Simulation summary

crystal & case & functional & remark & initial-state Zn 1s binding-energy shift (relative to its element's mean in the defect-free film) [eV] & initial-state Zn 1s binding-energy shift (relative to the same atom without the defect) [eV] \\
\hline
amorphous InGaZnO4 quenched at 270 K/ps & Zn atom (bonded to 4 O and 1 H; to 4 O without the defect; 1.82 Å from the defect) at interstitial H (charge -1; as H on metal; nearest metals Ga at 1.7 Å, Zn at 1.8 Å, Zn at 2.6 Å, In at 3.0 Å and Ga at 3.1 Å) & r²SCAN & not checked against measurements; a learned potential made the glass; usually not the lowest form at this charge; without the cell's charged background, about 0.2 eV higher per unit of positive charge; with the core hole its sign may differ & -0.27 & -0.03 \\